First-principles data

ZrReS2Te2 (P-6m2) | r²SCAN+rVV10 | volume 23.1 Å³ per atom